{"formula": "LuMgPO", "sg": "R-3m", "xc": "r2SCAN meta-GGA", "lowest zone-center optical phonon frequency (negative if imaginary) [cm⁻¹]": 85.31, "ε∞ (isotropic average)": 6.237, "mean long-wavelength refractive index": 2.497, "double refraction (ne − no)": 0.066}
{"formula": "Pt5Au", "sg": "P4/mmm", "xc": "HSE06 hybrid DFT", "lowest zone-center optical phonon frequency (negative if imaginary) [cm⁻¹]": 52.58}